Task: estimate the HSE06@PBE result for InGa3Al2N6 (space group #146).
Answer: computed energy gap 3.21 eV

Q: What does r2SCAN give for TaMn2B (space group Cmcm)?
A: The ΔE_f is -0.30 eV/atom.

Q: What does r2SCAN give for chromium diarsenide (CrAs2) (space group #187)?
A: The elastic constant C44 is 62.72 GPa, the Poisson's ratio from the Hill-averaged bulk and shear moduli is 0.293, the v_L (polycrystal) is 5.203 km s⁻¹, the transverse wave speed c_T in a polycrystalline solid is 2.814 km s⁻¹ and the θ_D^el is 362.6 K.

Task: estimate the HSE06 result for SrCaPt2O6 (space group #12).
Answer: atomic volume 11.8 Å3/atom

Q: What does SevenNet-0 (machine-learned potential) give for Fe6CN2 (space group #162)?
A: The lowest zone-centre optic mode frequency (negative when imaginary) is 121.4 cm⁻¹.

Q: What does LAK give for W2CoPt (space group #47)?
A: The net magnetization is 0.32 μB per atom.

Q: What does B1WC give for CB4Cl6O (space group R3m) (at 0.5 GPa)?
A: The computed energy gap is 5.34 eV.

Task: estimate the PET-OMat-S (machine-learned potential) result for Zr2Ti2Zn (space group #65) (remark: without LO-TO splitting).
Answer: highest phonon wavenumber at q = 0 (without LO–TO splitting) 224 cm⁻¹

Q: What does PET-OMAD-S (machine-learned potential) give for CdSnSTe (space group #11)?
A: The ΔE_f is -0.37 eV/atom.

Q: What does optPBE-vdW give for barium zirconate (BaZrO3) (space group #140) (under +6.75% shear between [100] and [001])?
A: The E_onset (α = 10 μm⁻¹) is 3.962 eV, the R at 589 nm is 15.51 %, the refractive index n (λ = 589 nm) is 2.300, the k (589 nm) is 0.000, the refractive index n (λ = 193 nm) is 1.850 and the k (193 nm) is 1.338.

Task: estimate the EAM (force field) result for TiTaPt2AlCu3 (space group #25) (remark: doubtful: it relaxed to a cell whose proportions differ from the given one's by over 8%).
Answer: atomic volume 14.2 Å3/atom

Q: What does PET-OMat-S+D3(BJ) (machine-learned potential) give for Na2GeN2 (space group #12)?
A: The lowest zone-centre optic mode frequency (negative when imaginary) is 104.4 cm⁻¹.

Q: What does SCAN+rVV10 give for thulium oxyselenide (Tm2O2Se) (space group #164)?
A: The D(E) averaged from about 0.2 eV below to about 0.2 eV above E_F is 0.619 states/eV per atom, the spin polarization near E_F is -92.84 % and the largest local spin magnetic moment μ_spin is 1.942 μB.

Task: estimate the r2SCAN result for Ba4SiGe3 (space group #8) (-0.8% strain applied along the [010] axis).
Answer: computed energy gap 0.00 eV

Task: estimate the HSE12s+SOC result for SrIrNi (space group #74).
Answer: D(E) averaged from about 0.2 eV below to about 0.2 eV above E_F 0.456 states/eV per atom

Q: What does SevenNet-l3i5 (machine-learned potential) give for Co5Si3 (space group #65)?
A: The atomic volume is 10.7 Å3/atom.